First-principles data

When a free-standing 1.58 nm thick (010) film of TiSi2 (space group Cmcm) (11 atomic layers, both faces Si-terminated and cut 1.99 Å above the next Ti layer, 300 K, current along [001]) is calculated with r²SCAN (remark: not checked against measurements), the ballistic conductance per width (Fermi level shifted by -0.2 eV) is 12.9 G₀/nm, the ballistic conductance per width (Fermi level shifted by -0.1 eV) is 12.1 G₀/nm, the ballistic conductance per width (Fermi level shifted by +0.1 eV) is 9.97 G₀/nm and the ballistic conductance per width (Fermi level shifted by +0.2 eV) is 10.4 G₀/nm.

When a free-standing 1 nm thick (0001) film of Cu2Al3 (space group P-3m1) (10 atomic layers, both faces Al-terminated and cut 0.95 Å above the next Cu layer, 300 K, current along [1-100]) is calculated with r²SCAN (remark: not checked against measurements), the ballistic conductance per width is 9.90 G₀/nm, the ballistic conductance per cross-sectional area is 0.769 ×10¹⁵ S/m², the ratio to the bulk's ballistic conductance per area is 1.38 and the ratio to the bulk's conductivity (at the same constant relaxation time) is 1.16.

We ran PBEsol on rescaled r²SCAN geometries on a free-standing 1.86 nm thick (110) film of CoSi (space group P213) (36 atomic layers, both faces Si-terminated and cut 0.58 Å above the next Co/Si layer, 300 K, current along [1-10]) (remark: not checked against measurements; functionals differ widely on its moments) and found that its ballistic conductance per width (Fermi level shifted by -0.2 eV) is 6.23 G₀/nm, its ballistic conductance per width (Fermi level shifted by -0.1 eV) is 5.28 G₀/nm, its ballistic conductance per width (Fermi level shifted by +0.1 eV) is 5.63 G₀/nm and its ballistic conductance per width (Fermi level shifted by +0.2 eV) is 4.49 G₀/nm.

When a free-standing 2.92 nm thick (111) film of TaN (space group Fm-3m) (23 atomic layers, both faces Ta-terminated, 300 K, current along [1-21]) is calculated with PBEsol on rescaled r²SCAN geometries (remark: not checked against measurements), the ballistic conductance per width (Fermi level shifted by -0.2 eV) is 35.3 G₀/nm, the ballistic conductance per width (Fermi level shifted by -0.1 eV) is 34.4 G₀/nm, the ballistic conductance per width (Fermi level shifted by +0.1 eV) is 34.9 G₀/nm and the ballistic conductance per width (Fermi level shifted by +0.2 eV) is 37.7 G₀/nm.